DFT results

YSeCl (F-43m) by SevenNet-0+D3(BJ) (machine-learned potential) → lowest optical phonon at the zone centre (negative if imaginary) 142.0 cm⁻¹
K3TaO8 (I-42m) by PBEsol → lowest optical phonon at the zone centre (negative if imaginary) 28.05 cm⁻¹
In4Ga2As3Sb3 (P3m1), -0.5% uniaxial strain along [1-100] by PBEsol → lowest optical phonon at the zone centre (negative if imaginary) 23.63 cm⁻¹
CdZn7S6Se2 (P3m1) by PBEsol → lowest optical phonon at the zone centre (negative if imaginary) 27.36 cm⁻¹, mean electronic relative permittivity 6.431, mean lattice thermal conductivity at 300 K 10.48 W/(m K), lattice thermal conductivity across the c axis at 300 K 11.59 W/(m K), lattice thermal conductivity along the c axis at 300 K 8.271 W/(m K), mean lattice thermal conductivity at 300 K with a single isotope of each element 10.99 W/(m K)
HfZr2C3 (P3m1), ε_biax = -1.6% in the (0001) plane by SevenNet-l3i5 (machine-learned potential) → lowest optical phonon at the zone centre (negative if imaginary) 67.34 cm⁻¹
Zn2GeSiSb4 (I-42m) by PBEsol (remark: metallic, and in good metals electrons carry most of the heat; the lattice part leaves out scattering by electrons, so may be too high) → lowest optical phonon at the zone centre (negative if imaginary) 48.72 cm⁻¹, mean lattice thermal conductivity at 300 K 15.03 W/(m K), lattice thermal conductivity across the c axis at 300 K 16.07 W/(m K), lattice thermal conductivity along the c axis at 300 K 12.95 W/(m K), mean lattice thermal conductivity at 300 K with a single isotope of each element 15.48 W/(m K)
Hf2Ti2CN (Cmmm) by PBEsol → lowest optical phonon at the zone centre (negative if imaginary) 74.09 cm⁻¹, electron-phonon coupling constant λ 0.336, electrons' mean free path at 300 K 5.753 nm
CaScAs (P4/nmm) by HSE06 → lowest optical phonon at the zone centre (negative if imaginary) 108.2 cm⁻¹
SrZrO3 (R3c) by PBEsol → lowest optical phonon at the zone centre (negative if imaginary) -44.39 cm⁻¹
ordered In0.25Ga0.75As (Pmm2) by PBEsol → lowest optical phonon at the zone centre (negative if imaginary) 53.10 cm⁻¹, mean lattice thermal conductivity at 300 K 18.43 W/(m K), mean lattice thermal conductivity at 300 K with a single isotope of each element 18.56 W/(m K)
V2B3 (Cmcm), +1% strain applied along the [100] axis by PET-OMat-S (machine-learned potential) → lowest optical phonon at the zone centre (negative if imaginary) 183.7 cm⁻¹
Sc2GaAlN4 (P4mm) by PBEsol → lowest optical phonon at the zone centre (negative if imaginary) 78.71 cm⁻¹
C5Si3 (Cm) by PBEsol → lowest optical phonon at the zone centre (negative if imaginary) 267.4 cm⁻¹
hafnium tungstate (P-3m1), +1.6% (0001) biaxial strain, out-of-plane dimension fixed by HSE06+D3 → lowest optical phonon at the zone centre (negative if imaginary) 66.29 cm⁻¹
Hf2CN4 (P-3m1) by LDA → lowest optical phonon at the zone centre (negative if imaginary) 115.6 cm⁻¹
rhombohedral diantimony tritelluride (R-3m), -0.8% strain applied along the [1-100] axis by MACE-MPA-0+D3(BJ) (machine-learned potential) → lowest optical phonon at the zone centre (negative if imaginary) 55.58 cm⁻¹
Mg2La2Pd (I4/mmm), +3% biaxial strain in the (001) plane by HSEsol → lowest optical phonon at the zone centre (negative if imaginary) 51.84 cm⁻¹
YGaN2 (P-4m2) by PET-MAD-S 1.6 (machine-learned potential) → lowest optical phonon at the zone centre (negative if imaginary) 176.7 cm⁻¹
silicon(IV) selenide (P63mc) by r2SCAN+rVV10 → lowest optical phonon at the zone centre (negative if imaginary) 24.17 cm⁻¹
PbGeSi4 (Cm) by PBEsol → lowest optical phonon at the zone centre (negative if imaginary) 56.09 cm⁻¹, mean lattice thermal conductivity at 300 K 19.45 W/(m K), mean lattice thermal conductivity at 300 K with a single isotope of each element 20.04 W/(m K)
hexagonal vanadium disilicide, ε_biax = -1% in the (11-20) plane by r²SCAN → lowest optical phonon at the zone centre (negative if imaginary) 157.6 cm⁻¹
Li2CdGeBr6 (R3), cell parameters taken from Li2CdSnBr6 by r²SCAN → lowest optical phonon at the zone centre (negative if imaginary) 26.04 cm⁻¹, mean electronic relative permittivity 4.314, long-wavelength refractive index (mean over directions) 2.077, birefringence (extraordinary less ordinary index) 0.022
Ni2PdZn3 (P4/mmm) by PBEsol → lowest optical phonon at the zone centre (negative if imaginary) 114.5 cm⁻¹
In3GaAsSb3 (R3m) by PET-MAD-S 1.6 (machine-learned potential) → lowest optical phonon at the zone centre (negative if imaginary) 31.64 cm⁻¹